{"compound": "reaction Ru(C6H6)(chd)* + O* → Ru(cyclo[CCHCHCHCHCH])(chd)* + OH* on Ru(0001) precovered with 7.5 O per nm²", "system": "1.59 nm² cell, chd: 1,3-cyclohexadiene", "method": "rev-vdW-DF2", "remark": "this method missed its lab check on clean surfaces' barriers; a lower path, on which other bonds change too, may exist; the clean surface's cell may differ in width", "energy of the transition state less that on the clean surface, both relative to the gas [eV]": 1.16}
{"compound": "reaction Ir(MeCp)(chd)* → Ir(chd)* + (MeCp)* on Ir(211) precovered with 7.7 O per nm²", "system": "1.82 nm² cell, chd: 1,3-cyclohexadiene", "method": "rev-vdW-DF2", "remark": "this method missed its lab check on clean surfaces' barriers; it binds differently on the clean surface", "energy of the transition state less that on the clean surface, both relative to the gas [eV]": 1.73}
{"compound": "dissociation HCOOH* → HCOO* + H* on the Mo(110) surface precovered with 1.1 toluene molecules per nm²", "system": "1.75 nm² cell", "method": "rev-vdW-DF2", "remark": "this method missed its lab check on clean surfaces' barriers; the clean surface's cell may differ in width", "energy of the transition state less that on the clean surface, both relative to the gas [eV]": -0.06}
{"compound": "reaction Rh(C2H4)2(acac)* → Rh(C2H4)(acac)* + C2H4* on Rh(211) precovered with 5.6 CH3 per nm²", "system": "1.78 nm² cell, acac: acetylacetonate", "method": "rev-vdW-DF2", "remark": "this method missed its lab check on clean surfaces' barriers; DFT didn't follow the whole path; it binds differently on the clean surface", "energy of the transition state less that on the clean surface, both relative to the gas [eV]": 1.81}